{"compound": "GeSiO4 (001)", "space_group": "P21/c, monoclinic", "system": "7.0 Å thick", "method": "LDA", "E_vac − E_CBM [eV]": 4.43}